Q: What does r²SCAN give for a tungsten atom occupying a manganese lattice site (WMn) (next to 4 Co and 4 Mn) in Mn2CoAl (space group F-43m) (1/16 substitution)?
A: The total spin moment ms of the cell is 63 μB and the largest atomic spin magnetic moment is 3.799 μB.

Q: What does EV93 give for Te substituting for Ge in B20 RuGe (space group P213) (1 in 16) (remark: doubtful: a missing or small moment may come from starting with too little spin, or none)?
A: The total spin moment ms of the cell is 0.034 μB and the largest atomic spin magnetic moment is 0.005 μB.

Task: estimate the GGA-PBEsol result for a neutral magnesium vacancy (VMg) (site 1 of 3) in Mg3Cd2ZnSe6 (space group P3m1) (48-atom supercell) (remark: doubtful: the moment doesn't fit the electron count, so bands are partly filled on this k-mesh).
Answer: total spin moment ms of the cell 1.555 μB and largest atomic spin magnetic moment 0.294 μB

Task: estimate the GGA-PBEsol result for a neutral F vacancy in SrMn2F6 (space group P-31m) (27-atom cell).
Answer: total spin moment ms of the cell 29 μB and largest atomic spin magnetic moment 4.352 μB